Computed values

## Mo2Se3Te (Pmn21), neutral Se interstitial, 24-atom cell, from the pure elements
LDA results
remark: doubtful: it includes the strain energy of another functional's geometry
defect formation energy: 2.6 eV

## EuGe2-type calcium disilicide, neutral carbon interstitial, 27-atom cell, Ca-rich
GGA-PBEsol results
defect formation energy: 1.9 eV

## NbSeTe (P-6m2), neutral Se-on-Te antisite, 24-atom cell, from the pure elements
PBE+D3(BJ) results
defect formation energy: -0.7 eV

## Al2PAs (Pmn2_1), neutral hydrogen interstitial, 32-atom cell, from the pure elements
PET-OMat-S (machine-learned potential) results
defect formation energy: 1.4 eV

## Mo2S3Se (P3m1), neutral Se-on-Mo antisite (next to 3 S and 3 Se), 24-atom cell, from the pure elements
r²SCAN+D3(BJ)-ATM results
defect formation energy: 6.3 eV

## Rh3Si2 (P-3m1), neutral rhodium monovacancy (11-fold site), under -1% of biaxial strain in the (0001) plane, 30-atom cell, Si-rich
SevenNet-0 (machine-learned potential) results
defect formation energy: 0.0 eV

## B-type scandium oxide, neutral oxygen monovacancy (site 4 of 5), 30-atom cell, O-rich
SevenNet-0 (machine-learned potential) results
defect formation energy: 6.7 eV

## WSiC2 (P3m1), neutral carbon monovacancy (next to 1 Si and 3 W), 36-atom cell, from the pure elements
GGA-PBEsol results
defect formation energy: 0.2 eV

## chalcopyrite magnesium silicon arsenide (I-42d), neutral lithium interstitial, 32-atom cell, from the pure elements
PW91 results
remark: doubtful: it includes the strain energy of another functional's geometry
defect formation energy: 0.5 eV

## TiHfSi4 (Amm2), neutral titanium monovacancy, 30-atom cell, from the pure elements
GGA-PBEsol results
defect formation energy: 2.8 eV

## C15 Zn2Zr, neutral hydrogen interstitial, 24-atom cell, Zn-rich
PET-OMat-S (machine-learned potential) results
defect formation energy: -0.1 eV

## TaTiCN (R3m), neutral tantalum monovacancy, 28-atom cell, from the pure elements
GGA-PBEsol results
defect formation energy: 3.2 eV